| compound | symmetry | system | theory | result |
|---|---|---|---|---|
| CoCu<sub>2</sub> | I4/mmm | - | WC | density of states within about 0.2 eV of the Fermi energy 0.814 states/eV per atom; average Fermi velocity 3.565 10⁵ m/s; spin polarization near E<sub>F</sub> -60.57 %; maximum site-projected spin moment 1.604 Bohr magnetons |
| Sn | Ia-3 | -1% uniaxial strain along [001] | DFT (PBEsol) | density of states within about 0.2 eV of the Fermi energy 0.299 states/eV per atom; elastic strain energy 0.510 meV atom⁻¹; uniaxial normal stress (compression negative) -0.483 GPa |